PBE0-D3(BJ)//ωB97X-D3(BJ) predicts that the gas-phase Hhfac-elimination reaction Ir(hfac)(CO)2 + HI → IrI(CO)2 + Hhfac (Hhfac: hexafluoroacetylacetone (enol), hfac: hexafluoroacetylacetonate) (remark: the same calculation in ωB97M-V missed its lab check on transition metals' reaction enthalpies) has a ΔH_r(T = 298 K) of 56.5 kJ/mol.
ωB97M-V//ωB97X-D3(BJ) gives the gas-phase oxidative addition Rh(acac) + HF → RhH(acac)F (acac: acetylacetonate) (remark: this method missed its lab check on transition metals' reaction enthalpies; a ground state's spin is unsure) a ΔH_r(T = 298 K) of -76.9 kJ/mol, a Gibbs free energy change for the reaction at 100 °C and 1 bar of -20.9 kJ/mol, a Gibbs free energy change for the reaction at 200 °C and 1 bar of -5.7 kJ/mol, a Gibbs free energy change for the reaction at 300 °C and 1 bar of 9.4 kJ/mol and a Gibbs free energy change for the reaction at 400 °C and 1 bar of 24.4 kJ/mol.
PW6B95-D3(BJ)//ωB97X-D3(BJ) predicts that the vapour-phase ligand metathesis Ru(CH2CHCH2)2(1,5-C8H12) + SiH2Cl2 → Ru(CH2CHCH2)Cl(1,5-C8H12) + SiH2ClCH2CHCH2 (cod: 1,5-cyclooctadiene) (remark: not checked against measurements) has a ΔH_r(T = 298 K) of 73.0 kJ/mol.
r2SCAN-D4//ωB97X-D3(BJ) gives the gas-phase proton-transfer reaction Al(CH3)ClF + HF → AlClF2 + CH4 a ΔH_r(T = 298 K) of -168.1 kJ/mol.
r2SCAN-D4//ωB97X-D3(BJ) gives the gas-phase protolysis Ir(acac)(CO)2 + CH3SH → Ir(CH3S)(CO)2 + Hacac (Hacac: acetylacetone (enol), acac: acetylacetonate) (remark: the same calculation in ωB97M-V missed its lab check on transition metals' reaction enthalpies) a ΔH_r(T = 298 K) of 100.0 kJ/mol.
ωB97M-V//ωB97X-D3(BJ) gives the gas-phase proton-transfer reaction TaI5 + H2O2 → Ta(OOH)I4 + HI (remark: this method missed its lab check on transition metals' reaction enthalpies) a ΔH_r(T = 298 K) of -44.1 kJ/mol, a Gibbs free energy change for the reaction at 100 °C and 1 bar of -40.1 kJ/mol, a Gibbs free energy change for the reaction at 200 °C and 1 bar of -39.7 kJ/mol, a Gibbs free energy change for the reaction at 300 °C and 1 bar of -39.6 kJ/mol and a Gibbs free energy change for the reaction at 400 °C and 1 bar of -39.8 kJ/mol.
PW6B95-D3(BJ)//ωB97X-D3(BJ) predicts that the gas-phase protolysis Ni(CH2CHCH2)2 + CH3C(O)OH → Ni(CH2CHCH2)(CH3C(O)O) + CH3CHCH2 (remark: the same calculation in ωB97M-V missed its lab check on transition metals' reaction enthalpies) has a ΔH_r(T = 298 K) of -45.3 kJ/mol.
PW6B95-D3(BJ)//ωB97X-D3(BJ) gives the gas-phase oxidative addition Rh(CH2CHCH2)(CO)2 + SiH2Cl2 → Rh(CH2CHCH2)(SiH2Cl)Cl(CO)2 (remark: the same calculation in ωB97M-V missed its lab check on transition metals' reaction enthalpies; the path may end in a higher isomer of the product) a ΔH_r(T = 298 K) of 18.8 kJ/mol.